Relaxed structures from a DFT study of these cases:
- bis(ethylcyclopentadienyl)ruthenium adsorbed on a full inhibitor layer of octylphosphonic acid (bound by OctPO3H2 + OH* → PC8H18O3* + H2O; 4.1 per nm²) on amorphous SiO2 with 4.1 OH per nm²
- the reaction [C8H17O3P]H* + Ru(EtCp)2 → [C8H17O3P]Ru(EtCp)* + EtCpH (Ru(EtCp)2 = bis(ethylcyclopentadienyl)ruthenium) at a full inhibitor layer of octylphosphonic acid (bound by OctPO3H2 + OH* → PC8H18O3* + H2O; 4.1 per nm²) on amorphous SiO2 with 4.1 OH per nm²
- bis(ethylcyclopentadienyl)ruthenium adsorbed on a full inhibitor layer of octylphosphonic acid (bound by OctPO3H2 + OH* → PC8H18O3* + H2O; 4.1 per nm²), less one molecule per cell, on amorphous SiO2 with 4.1 OH per nm²
- the reaction [C8H17O3P]H* + Ru(EtCp)2 → [C8H17O3P]Ru(EtCp)* + EtCpH (Ru(EtCp)2 = bis(ethylcyclopentadienyl)ruthenium) at a full inhibitor layer of octylphosphonic acid (bound by OctPO3H2 + OH* → PC8H18O3* + H2O; 4.1 per nm²), less one molecule per cell, on amorphous SiO2 with 4.1 OH per nm²
- the reaction O-H* + Ru(EtCp)2 → O-Ru(EtCp)* + EtCpH (Ru(EtCp)2 = bis(ethylcyclopentadienyl)ruthenium) at a full inhibitor layer of octylphosphonic acid (bound by OctPO3H2 + OH* → PC8H18O3* + H2O; 4.1 per nm²), less one molecule per cell, on amorphous SiO2 with 4.1 OH per nm²

They can include metastable forms and reference structures, such as a clean host or a free molecule. Learned potentials proposed many of the starting structures, and made any amorphous part.

A slab (C48H114O72P6Si29), relaxed in r2SCAN+rVV10 with the first 34 atoms held:
269
Lattice="12.0481 0 0 -0.1842 12.0409 0 0 0 35" pbc="T T F"
H 6.495 8.504 6
H 1.397 2.37 6.221
H 5.891 4.253 6.189
H 11.44 11.547 6.236
O 0.269 11.591 6.618
O 0.771 2.226 6.933
O 8.161 3.645 7.092
H 10.633 4.226 7.212
Si 6.606 3.958 7.436
Si 6.571 8.685 7.449
Si 0.771 0.764 7.654
O 7.192 10.182 7.743
H 2.94 4.14 7.884
Si 9.444 3.98 8.027
O 5.941 2.668 8.147
O 7.549 7.546 8.092
O 5.076 8.57 8.086
O 2.237 0.405 8.21
O 6.488 5.182 8.481
O 9.145 0.083 8.704
O 11.695 0.874 8.784
O 9.067 5.368 8.81
O 3.884 10.753 8.875
O 9.703 2.679 8.951
Si 7.654 6.183 8.968
Si 7.948 10.878 9.001
Si 3.326 0.06 9.346
Si 10.2 1.178 9.301
Si 4.285 9.267 9.312
O 8.806 9.659 9.647
O 2.968 8.441 9.835
O 6.863 11.426 10.101
O 5.329 9.28 10.562
O 2.308 11.819 10.685
Si 2.989 4.295 9.331
O 2.928 5.885 9.492
O 4.47 1.172 9.667
Si 5.36 2.531 9.686
O 4.373 3.765 9.976
O 1.788 3.554 10.133
O 7.345 6.427 10.546
Si 2.824 7.031 10.596
O 10.284 1.07 10.905
O 6.472 2.652 10.902
Si 9.217 9.472 11.204
O 1.392 6.861 11.34
O 10.721 9.975 11.426
O 11.704 3.235 11.525
O 4.137 7.016 11.563
O 9.006 3.169 11.745
Si 1.272 3.313 11.653
O 8.997 7.978 11.74
Si 7.112 11.462 11.69
Si 10.413 2.353 11.897
Si 4.95 8.393 11.905
Si 7.663 7.08 11.994
Si 1.992 0.309 12.122
Si 7.58 2.462 12.089
O 8.257 10.42 12.082
O 7.824 0.864 12.153
O 1.958 1.938 12.221
O 0.292 11.86 12.294
O 6.394 7.993 12.505
O 1.62 4.6 12.593
O 5.822 11.079 12.59
Si 11.455 10.592 12.719
Si 1.11 6.137 12.776
O 3.897 9.206 12.841
O 7.951 6.062 13.202
O 0.336 9.38 13.232
O 11.617 6.175 13.325
O 2.696 11.602 13.262
O 10.642 1.829 13.396
O 7.339 2.82 13.688
O 1.868 7.16 13.807
O 10.398 11.194 13.812
Si 3.286 10.242 13.928
Si 5.876 11.174 14.212
Si 10.373 0.641 14.439
Si 1.093 8.496 14.358
O 6.266 0.668 14.517
O 4.056 4.849 14.48
O 7.127 10.232 14.706
H 3.13 4.668 14.802
Si 7.938 6.357 14.838
Si 11.064 6.664 14.796
O 9.528 7.038 14.805
Si 7.454 1.686 14.862
O 6.301 5.715 14.911
O 2.239 9.49 14.917
O 4.522 10.656 14.879
O 8.863 0.883 14.987
O -0.074 7.928 15.326
O 7.297 7.826 15.443
O 1.656 4.519 15.497
O 11.488 0.839 15.612
P 4.986 5.389 15.612
H 4.434 7.711 15.657
H 9.776 9.474 15.674
O 11.356 5.479 15.899
P 7.449 9.276 15.893
O 8.43 5.259 16.005
H 3.152 6.69 16.276
C 4.233 6.863 16.318
O 7.05 2.148 16.385
P 0.558 4.694 16.47
C 9.056 9.68 16.465
H 9.052 10.763 16.622
O 5.149 4.367 16.726
H 4.68 2.867 16.831
H 2.136 0.12 17.025
P 11.844 0.158 17.007
O 4.639 1.876 17.023
H 10.927 3.392 16.979
O 11.954 3.369 16.958
O 6.401 9.485 17
O 11.621 10.731 16.993
O 9.461 3.294 17.134
O 5.979 11.901 17.148
H 6.179 10.483 17.159
P 6.065 1.33 17.345
H 1.578 1.777 17.274
P 8.67 4.553 17.361
H 6.438 4.369 17.461
C 1.403 0.74 17.551
H 3.812 9.13 17.61
H 10.302 1.589 17.686
H 1.51 6.505 17.716
C 4.683 7.16 17.749
H 10.472 8.744 17.738
H 5.758 7.357 17.755
H 8.883 7.989 17.81
C 9.403 8.95 17.769
O 10.735 0.767 17.979
O 7.284 4.385 18.047
C 1.101 5.522 17.966
H 10.333 6.121 18.14
H 3.055 4.603 18.159
H 4.536 6.268 18.364
C 3.938 8.347 18.365
C 9.505 5.57 18.587
H 0.225 5.693 18.599
H 2.924 8.028 18.638
C 2.119 4.659 18.724
H 1.739 3.634 18.798
H 8.197 0.403 18.911
H 9.505 10.774 18.855
C 6.478 1.697 19.038
H 8.579 2.107 18.967
H 8.779 6.301 18.951
C 9.065 9.784 19.001
C 1.509 0.519 19.07
H 7.979 9.923 19.067
H 3.363 11.873 19.09
H 6.233 2.729 19.291
H 5.464 9.58 19.251
H 0.905 11.579 19.322
C 7.921 1.347 19.389
H 3.378 1.552 19.366
H 10.752 4 19.395
C 2.933 0.581 19.608
H 5.787 1.047 19.582
H 0.884 1.258 19.585
C 4.633 8.952 19.589
C 9.969 4.681 19.748
H 11.412 8.218 19.706
H 11.558 9.948 19.847
H 9.138 4.045 20.072
C 2.372 5.186 20.13
H 2.682 6.235 20.08
H 5.864 7.25 20.077
H 3.934 9.623 20.103
C 11.113 9.069 20.329
C 9.594 9.218 20.316
H 4.404 4.557 20.487
H 9.119 8.255 20.544
H 11.286 6.141 20.636
C 5.188 7.945 20.59
H 10.023 0.167 20.652
H 1.423 5.176 20.683
H 10.209 1.888 20.849
H 3.202 3.314 20.789
C 8.164 1.228 20.887
C 3.406 4.385 20.911
C 10.476 5.47 20.946
H 4.378 7.329 21.001
H 1.645 9.32 21.02
C 2.989 0.337 21.115
H 9.297 9.896 21.126
H 4.813 11.597 21.136
C 9.638 1.025 21.213
H 1.298 7.618 21.203
H 7.577 0.393 21.289
H 9.677 6.119 21.324
H 6.695 9.299 21.313
H 2.302 11.429 21.346
H 7.796 2.129 21.398
H 4.891 1.268 21.505
H 2.408 1.112 21.634
C 4.403 0.301 21.682
H 11.741 3.892 21.679
C 1.152 8.595 21.679
C 5.952 8.604 21.73
C 11.707 8.902 21.721
H 7.337 6.992 22.017
C 10.967 4.567 22.069
H 11.184 8.103 22.261
H 5.268 9.218 22.331
H 11.535 9.818 22.301
H 10.146 3.92 22.404
C 3.405 4.716 22.399
H 11.694 12.037 22.399
H 3.562 5.793 22.535
C 6.656 7.597 22.629
C 9.913 0.825 22.696
H 11.866 1.716 22.715
H 2.406 4.504 22.803
H 4.34 2.864 22.912
H 5.447 4.225 22.892
H 0.336 5.938 22.917
C 11.4 0.768 23.015
H 5.914 6.9 23.034
H 2.889 8.386 22.974
C 1.82 8.607 23.046
H 9.241 11.943 23.039
C 4.435 3.919 23.191
H 6.303 11.31 23.196
C 4.275 12.028 23.17
H 9.451 1.64 23.272
C 11.525 5.343 23.252
H 8.204 8.917 23.379
H 3.813 11.048 23.352
H 1.714 9.584 23.524
H 6.328 0.973 23.566
H 10.772 6.063 23.593
H 3.848 0.712 23.721
H 1.37 7.867 23.715
C 5.686 12.033 23.742
C 7.43 8.249 23.767
H 0.561 3.662 24.03
H 1.482 11.809 24.184
C 11.952 4.453 24.412
H 7.918 7.507 24.403
H 6.767 8.845 24.4
C 11.702 0.505 24.484
H 1.584 1.49 24.532
C 4.286 4.038 24.706
C 1.145 0.518 24.781
H 11.071 3.943 24.82
H 3.936 6.189 24.795
H 11.09 11.577 24.772
H 3.267 3.741 24.982
H 11.193 1.258 25.097
H 1.539 5.652 25.121
H 5.614 5.716 25.055
H 4.954 3.317 25.189
C 5.714 11.71 25.23
C 4.577 5.431 25.252
H 5.271 10.73 25.424
C 0.625 5.204 25.529
H 11.577 7.088 25.489
H 6.732 11.702 25.624
H 1.359 0.317 25.833
H 5.323 0.404 25.799
C 11.828 6.287 26.189
H 0.952 4.487 26.289
H 4.419 5.476 26.331
H 10.889 5.874 26.568
H 0.307 6.742 27.028

A slab (C54H115O70P5RuSi29), relaxed in r2SCAN+rVV10 with the first 34 atoms held:
274
Lattice="12.0481 0 0 -0.1842 12.0409 0 0 0 37.5" pbc="T T F"
H 6.495 8.504 6
H 1.397 2.37 6.221
H 5.891 4.253 6.189
H 11.44 11.547 6.236
O 0.269 11.591 6.618
O 0.771 2.226 6.933
O 8.161 3.645 7.092
H 10.633 4.226 7.212
Si 6.606 3.958 7.436
Si 6.571 8.685 7.449
Si 0.771 0.764 7.654
O 7.192 10.182 7.744
H 2.94 4.14 7.884
Si 9.444 3.98 8.027
O 5.941 2.668 8.148
O 7.549 7.546 8.092
O 5.076 8.57 8.086
O 2.237 0.405 8.21
O 6.488 5.182 8.481
O 9.145 0.083 8.704
O 11.695 0.874 8.784
O 9.067 5.368 8.81
O 3.884 10.753 8.875
O 9.703 2.679 8.951
Si 7.654 6.183 8.968
Si 7.948 10.878 9.001
Si 3.326 0.06 9.347
Si 10.2 1.178 9.301
Si 4.285 9.267 9.312
O 8.806 9.659 9.647
O 2.968 8.441 9.835
O 6.863 11.426 10.101
O 5.329 9.28 10.562
O 2.308 11.819 10.685
Si 3.001 4.29 9.325
O 2.964 5.882 9.477
O 4.472 1.168 9.665
Si 5.363 2.525 9.684
O 4.377 3.758 9.98
O 1.793 3.546 10.11
O 7.336 6.43 10.544
Si 2.83 7.025 10.578
O 10.28 1.081 10.909
O 6.475 2.643 10.893
Si 9.211 9.46 11.199
O 1.376 6.844 11.276
O 10.72 9.958 11.389
O 11.696 3.252 11.476
Si 1.264 3.303 11.624
O 4.125 7.022 11.57
O 8.992 7.967 11.745
Si 7.105 11.452 11.703
O 8.992 3.167 11.772
Si 10.415 2.37 11.894
Si 4.943 8.399 11.909
Si 7.647 7.082 11.993
Si 1.997 0.306 12.121
Si 7.565 2.451 12.093
O 8.244 10.397 12.083
O 7.818 0.856 12.154
O 1.944 1.935 12.209
O 0.308 11.833 12.256
O 6.389 8.006 12.506
O 1.627 4.591 12.558
Si 1.093 6.119 12.705
Si 11.439 10.597 12.679
O 5.843 11.091 12.659
O 3.896 9.217 12.846
O 7.906 6.062 13.205
O 11.6 6.148 13.243
O 0.253 9.36 13.26
O 2.694 11.603 13.269
O 10.703 1.886 13.397
O 7.254 2.802 13.678
O 1.853 7.138 13.735
O 10.366 11.256 13.7
Si 3.274 10.241 13.94
Si 1.066 8.448 14.32
Si 5.875 11.156 14.288
Si 10.398 0.672 14.415
O 4.08 4.658 14.44
O 6.265 0.636 14.678
H 3.17 4.407 14.737
Si 11.06 6.558 14.739
Si 7.897 6.35 14.84
O 9.531 6.947 14.797
O 7.075 10.163 14.798
O 8.86 0.92 14.893
Si 7.449 1.703 14.878
O 6.182 5.885 14.884
O 2.199 9.458 14.884
O 4.494 10.643 14.916
H 9.831 9.369 15.097
O -0.061 7.809 15.303
O 1.554 4.143 15.448
H 3.888 7.484 15.384
P 4.919 5.358 15.565
O 7.416 7.824 15.606
O 11.416 0.636 15.655
O 11.331 5.307 15.761
H 9.246 10.869 15.782
O 8.303 5.144 15.921
P 7.68 9.293 15.941
C 9.371 9.806 15.981
H 11.62 1.484 16.094
C 3.944 6.736 16.177
H 2.927 6.349 16.312
O 7.212 2.234 16.418
P 0.422 4.388 16.362
O 5.2 4.403 16.712
O 11.665 3.097 16.759
H 11.266 9.963 16.857
H 4.877 2.83 17.068
H 10.722 3.341 17.134
H 5.451 7.809 17.244
C 10.268 9.691 17.209
O 6.954 9.588 17.264
O 4.929 1.878 17.374
P 8.578 4.944 17.45
H 3.095 8.972 17.375
H 6.72 10.595 17.403
O 6.372 11.981 17.4
P 6.413 1.414 17.54
H 6.373 4.694 17.545
C 4.499 7.33 17.467
H 10.233 6.616 17.553
H 10.344 8.668 17.569
O 9.427 3.74 17.679
H 1.143 6.205 17.732
H 2.968 4.519 17.83
C 0.913 5.148 17.912
H 9.621 11.613 17.907
H 0.589 11.196 18.019
O 7.184 4.917 18.147
H 8.672 7.236 18.107
C 3.569 8.345 18.137
C 9.36 6.387 18.168
H 4.72 6.524 18.172
C 9.871 10.636 18.336
C 2.117 4.417 18.508
H -0.004 0.6 18.634
H 1.904 3.344 18.557
H 0.053 5.112 18.588
H 2.756 7.804 18.639
H 4.777 10.067 18.586
H 9.072 1.668 18.699
H 8.961 10.273 18.826
C 0.133 11.63 18.917
H 2.947 12.016 18.851
C 6.98 1.96 19.137
C 4.299 9.252 19.139
H 6.885 3.046 19.173
H 11.496 7.429 19.285
H 6.053 8.026 19.302
H 2.337 1.448 19.353
C 10.979 10.81 19.368
C 8.389 1.527 19.539
H 4.614 4.681 19.517
C 9.811 6.148 19.616
C 2.61 0.443 19.693
H 10.307 5.174 19.68
H 11.338 9.827 19.684
H 8.391 0.461 19.787
H 6.239 1.556 19.836
H 3.564 9.729 19.798
C 2.52 4.921 19.889
H 2.534 6.019 19.889
C 5.367 8.551 19.972
C 1.167 11.702 20.03
C 10.762 7.245 20.081
H 10.963 2.167 20.182
H 10.207 8.18 20.196
H 3.889 3.316 20.338
C 3.895 4.412 20.301
H 8.937 6.089 20.273
H 8.046 8.547 20.345
H 6.419 10.409 20.251
H 1.448 10.681 20.321
H 10.561 11.277 20.266
H 8.784 3.415 20.466
H 1.768 4.627 20.634
H 4.915 7.778 20.606
H 4.433 1.121 20.69
C 8.889 2.353 20.718
H 1.144 8.154 20.757
C 6.202 9.499 20.828
H 0.883 0.105 20.92
C 3.53 0.546 20.899
H 6.444 5.008 21.038
C 10.338 2.066 21.08
H 3.656 11.597 21.249
H -0.023 5.964 21.252
C 7.519 8.86 21.254
H 10.437 1.021 21.399
C 11.53 6.937 21.361
H 8.246 2.182 21.592
C 4.381 4.977 21.627
H 4.236 6.065 21.625
H 8.592 10.722 21.553
H 3.011 1.039 21.727
C 0.54 7.995 21.663
H 5.631 9.823 21.709
H 0.913 2.565 21.818
H 10.89 4.011 21.816
H 7.316 7.939 21.815
C 5.849 4.679 21.902
H 0.051 8.954 21.868
H 6.002 3.596 21.987
H 3.169 8.725 22.075
C 8.415 9.776 22.074
C 10.874 2.975 22.176
H 10.84 6.837 22.208
H 9.389 9.32 22.274
H 3.764 4.597 22.451
H 8.439 5.537 22.538
H 1.9 6.63 22.594
C 0.212 2.579 22.664
C 1.476 7.619 22.806
H 1.535 10.488 22.804
H 0.179 1.547 23.042
H 10.182 2.971 23.027
C 2.622 8.609 23.02
H 7.959 10.011 23.037
H 6.369 11.704 22.981
H 6.149 6.44 23.082
C 6.365 5.368 23.157
H 9.377 0.923 23.413
H 0.846 4.512 23.353
C 7.855 5.15 23.379
H 4.283 1.02 23.484
H 2.833 2.95 23.514
H 8.077 4.084 23.467
C 2.18 9.98 23.524
C 6.454 0.506 23.65
H 0.902 7.514 23.735
H 3.336 8.177 23.729
H 3.04 10.63 23.706
C 0.75 3.496 23.754
C 5.251 1.231 23.907
H 5.805 5.007 24.026
H 6.087 9.306 24.192
C 2.087 3.031 24.309
H 8.211 5.642 24.288
C 8.95 0.661 24.388
C 7.515 1.091 24.414
H 8.811 11.61 24.442
H 7.13 7.921 24.542
H 1.625 9.89 24.463
H 0.014 3.559 24.564
H 2.002 2.046 24.778
C 5.558 2.274 24.831
C 6.4 8.608 24.973
C 6.95 2.189 25.143
H 2.476 3.725 25.058
H 4.86 2.992 25.231
H 5.527 8.022 25.265
H 10.828 0.89 25.441
H 9.852 2.357 25.402
C 9.805 1.269 25.49
Ru 5.96 0.356 25.776
H 7.484 2.84 25.817
H 4.097 10 25.831
H 7.963 9.779 25.894
C 6.993 9.349 26.163
H 9.398 1.03 26.475
C 4.715 10.616 26.467
C 6.117 10.438 26.698
H 7.198 8.631 26.967
H 3.448 0.094 27.243
C 4.271 11.748 27.216
C 6.529 11.473 27.597
C 5.579 0.238 27.917
H 7.533 11.61 27.972
H 5.572 1.097 28.571

A slab (C54H115O70P5RuSi29), relaxed in r2SCAN+rVV10 with the first 34 atoms held:
274
Lattice="12.0481 0 0 -0.1842 12.0409 0 0 0 37.5" pbc="T T F"
H 6.495 8.504 6
H 1.397 2.37 6.221
H 5.891 4.253 6.189
H 11.44 11.547 6.236
O 0.269 11.591 6.618
O 0.771 2.226 6.933
O 8.161 3.645 7.092
H 10.633 4.226 7.212
Si 6.606 3.958 7.436
Si 6.571 8.685 7.449
Si 0.771 0.764 7.654
O 7.192 10.182 7.744
H 2.94 4.14 7.884
Si 9.444 3.98 8.027
O 5.941 2.668 8.148
O 7.549 7.546 8.092
O 5.076 8.57 8.086
O 2.237 0.405 8.21
O 6.488 5.182 8.481
O 9.145 0.083 8.704
O 11.695 0.874 8.784
O 9.067 5.368 8.81
O 3.884 10.753 8.875
O 9.703 2.679 8.951
Si 7.654 6.183 8.968
Si 7.948 10.878 9.001
Si 3.326 0.06 9.347
Si 10.2 1.178 9.301
Si 4.285 9.267 9.312
O 8.806 9.659 9.647
O 2.968 8.441 9.835
O 6.863 11.426 10.101
O 5.329 9.28 10.562
O 2.308 11.819 10.685
Si 3 4.29 9.324
O 2.964 5.883 9.474
O 4.472 1.168 9.665
Si 5.362 2.525 9.684
O 4.377 3.759 9.979
O 1.792 3.548 10.111
O 7.339 6.431 10.544
Si 2.831 7.024 10.577
O 10.28 1.08 10.909
O 6.475 2.645 10.891
Si 9.216 9.464 11.199
O 1.375 6.837 11.271
O 10.723 9.968 11.388
O 11.697 3.249 11.48
Si 1.265 3.302 11.626
O 4.127 7.02 11.567
O 8.998 7.97 11.743
Si 7.106 11.451 11.703
O 8.991 3.165 11.773
Si 10.414 2.369 11.897
Si 4.945 8.397 11.907
Si 7.653 7.084 11.991
Si 2.003 0.306 12.124
Si 7.563 2.452 12.094
O 8.249 10.401 12.082
O 7.812 0.856 12.155
O 1.949 1.935 12.21
O 0.314 11.834 12.27
O 6.391 8.005 12.505
O 1.628 4.59 12.56
Si 1.093 6.118 12.704
Si 11.436 10.602 12.685
O 5.849 11.076 12.661
O 3.896 9.213 12.843
O 7.921 6.067 13.202
O 11.602 6.143 13.249
O 0.239 9.358 13.267
O 2.708 11.604 13.267
O 10.699 1.886 13.401
O 7.25 2.805 13.677
O 1.852 7.143 13.727
O 10.362 11.26 13.705
Si 3.28 10.239 13.937
Si 1.065 8.449 14.319
Si 5.882 11.148 14.29
Si 10.391 0.676 14.422
O 4.098 4.649 14.396
O 6.259 0.635 14.661
H 3.191 4.394 14.691
Si 11.067 6.553 14.748
Si 7.904 6.35 14.837
O 9.538 6.943 14.808
O 7.093 10.171 14.807
O 8.853 0.925 14.897
Si 7.439 1.703 14.876
O 6.188 5.893 14.869
O 2.197 9.463 14.877
O 4.503 10.627 14.916
H 9.85 9.38 15.114
H 3.867 7.466 15.294
O -0.052 7.803 15.309
O 1.572 4.159 15.463
P 4.917 5.361 15.531
O 7.426 7.825 15.606
O 11.405 0.64 15.665
O 11.338 5.303 15.771
H 9.262 10.872 15.82
O 8.298 5.132 15.91
P 7.692 9.293 15.948
C 9.385 9.804 16.002
H 11.619 1.487 16.102
C 3.925 6.739 16.107
H 2.912 6.346 16.244
O 7.185 2.226 16.416
P 0.438 4.395 16.377
O 5.183 4.411 16.685
O 11.691 3.098 16.776
H 11.273 9.974 16.891
H 4.84 2.834 17.029
H 10.74 3.333 17.137
H 5.387 7.899 17.153
C 10.28 9.669 17.231
O 4.881 1.879 17.327
H 2.977 8.938 17.305
O 6.963 9.588 17.27
P 8.568 4.911 17.437
C 4.464 7.37 17.385
H 6.704 10.59 17.396
O 6.312 11.969 17.367
P 6.359 1.402 17.517
H 6.36 4.667 17.52
H 10.215 6.589 17.578
H 10.377 8.634 17.553
O 9.425 3.709 17.653
H 1.088 6.237 17.749
H 3.014 4.706 17.839
C 0.918 5.169 17.925
H 9.57 11.544 17.998
O 7.173 4.862 18.129
H 4.734 6.58 18.089
H 8.643 7.198 18.115
C 3.491 8.338 18.063
H 0.557 11.305 18.098
C 9.333 6.35 18.176
C 9.862 10.563 18.391
H 2.049 3.413 18.489
C 2.17 4.502 18.5
H 4.71 10.058 18.465
H 0.071 5.085 18.614
H 2.716 7.762 18.583
H 8.991 1.662 18.691
H 11.911 0.621 18.773
H 8.971 10.148 18.877
H 2.945 0.411 18.955
C 4.197 9.282 19.042
C 0.07 11.665 19.012
C 6.897 1.927 19.132
H 6.785 3.011 19.186
H 11.387 7.459 19.345
H 5.893 7.988 19.346
C 10.974 10.743 19.42
C 8.312 1.507 19.532
H 4.626 5.068 19.532
C 9.763 6.096 19.627
H 3.45 9.805 19.65
H 2.035 1.683 19.744
H 10.299 5.143 19.677
H 11.394 9.766 19.673
H 8.327 0.44 19.775
H 6.152 1.491 19.809
C 2.433 0.672 19.888
C 2.523 4.961 19.913
H 2.394 6.049 19.993
C 5.215 8.599 19.95
C 10.66 7.219 20.132
H 6.486 10.325 20.052
C 1.091 11.758 20.137
H 10.881 2.155 20.155
H 4.109 3.525 20.166
C 3.961 4.607 20.272
H 8.882 5.981 20.268
H 10.064 8.129 20.275
H 1.489 10.754 20.34
H 10.543 11.13 20.35
H 8.701 3.394 20.467
H 1.828 4.517 20.639
H 4.708 7.904 20.634
C 8.813 2.331 20.713
C 6.07 9.578 20.743
H 7.756 8.26 20.775
H 4.225 1.393 20.903
H 1.005 8.211 20.858
C 3.419 0.669 21.048
H 0.761 0.022 21.058
C 10.268 2.05 21.06
H 6.361 5.696 21.116
H 3.691 11.724 21.168
H -0.058 5.966 21.257
H 10.375 1.004 21.374
C 11.44 6.904 21.401
H 8.633 10.523 21.391
C 7.21 8.894 21.486
H 5.445 10.136 21.452
H 8.181 2.149 21.593
H 6.278 4.016 21.595
C 4.388 5.056 21.663
C 0.383 8.011 21.743
H 0.843 2.48 21.799
H 10.853 3.993 21.776
C 5.9 5.016 21.845
H 4.038 6.082 21.839
H 11.883 8.94 21.938
H 2.924 0.914 21.991
C 10.818 2.962 22.149
C 8.173 9.873 22.142
H 10.757 6.733 22.242
H 6.797 8.212 22.239
H 2.974 8.85 22.234
H 3.901 4.436 22.426
C 0.146 2.545 22.646
H 8.273 6.251 22.715
H 1.779 6.714 22.72
H 8.98 9.355 22.669
H 1.179 10.52 22.831
C 1.301 7.682 22.913
H 7.661 10.517 22.862
H 10.127 2.978 22.998
H 0.084 1.53 23.063
H 5.723 2.172 23.055
H 8.334 4.525 23.064
H 5.51 11.525 23.092
C 6.357 5.391 23.249
C 2.383 8.733 23.153
H 0.859 4.477 23.26
C 7.873 5.469 23.366
H 9.366 0.874 23.465
H 2.776 2.826 23.5
H 5.912 6.354 23.527
C 1.843 10.093 23.585
C 0.717 3.483 23.701
H 2.65 10.811 23.746
H 0.705 7.553 23.825
C 5.514 0.124 23.941
C 5.532 1.552 23.919
H 3.077 8.36 23.914
H 5.347 9.282 23.915
H 5.968 4.657 23.963
C 2.03 2.981 24.283
H 8.194 5.69 24.387
C 9.121 0.856 24.516
H -0.02 3.609 24.503
H 1.276 10.008 24.517
H 1.896 2.022 24.791
H 2.451 3.685 25.005
C 5.647 9.291 24.966
H 6.715 9.512 25.004
H 8.848 10.708 24.967
H 8.989 3.027 25.066
C 5.242 2.014 25.238
Ru 7.078 0.837 25.285
C 5.031 11.731 25.276
C 8.752 11.727 25.31
C 8.924 1.991 25.362
H 5.484 8.287 25.362
H 5.174 3.044 25.552
H 3.787 10.069 25.714
C 4.854 10.324 25.756
C 5.044 0.87 26.068
C 8.62 0.08 26.648
C 8.615 1.513 26.672
H 5.133 10.279 26.814
H 4.797 0.887 27.119
H 7.863 10.236 27.418
H 8.41 2.131 27.533
C 8.249 11.186 27.801
H 9.234 10.961 28.229
H 6.346 11.941 28.496
C 7.333 11.712 28.898
H 7.915 0.584 29.344
H 7.221 10.977 29.696
